Calculated properties

formula; symmetry; method; cell volume per atom [Å3/atom]
PtAg3; Pm-3m; BLYP; 18.4